Compound  Theory  Remark  Hopping diffusion barrier in the easiest direction [eV]  Barrier for exchange with a surface atom [eV]
single Cu adatom on Ru(0001) covered by one pseudomorphic Ni layer  RPBE  not checked against measurements; the added element's arrangement is assumed  0.072  0.869
a single Ru adatom on one layer of pseudomorphic Co on Cu(100)  RPBE  not checked against measurements; the adatom is metastable, as it's lower once it enters or rearranges the surface; the added element's arrangement is assumed  0.715  0.448